r²SCAN+rVV10 run on HfGeTe4 [Cmc21] finished: E_exf = 22.7 meV/Å^2